Simulation summary

H-terminated Si(111) (one H per top Si atom) with 5.2 H per nm² replaced by I, reaction H(surface) + HI(g) → I(surface) + H2(g), A = 1.15 nm² per surface cell; rev-vdW-DF2//r2SCAN+rVV10 (remark: r2SCAN+rVV10 missed its lab check on metals); mean ΔE_rxn from zero up to this coverage -0.84 eV; average reaction energy from 2.6 per nm² to this coverage -0.68 eV